Simulation summary

Measurements on ZnTe (phase not stated) find a hole mass of 0.6 m_e (weighted average). When ZnTe in P3m1 is calculated with revPBE, the hole mass (harmonic mean over directions) is 0.211 m_e.
When In<sub>2</sub>B<sub>3</sub>N<sub>5</sub> in C2 is calculated with DFT (LDA) (remark: doubtful: it relaxed to a cell whose proportions differ from the given one's by over 8%), the hole mass (harmonic mean over directions) is 1.216 m_e.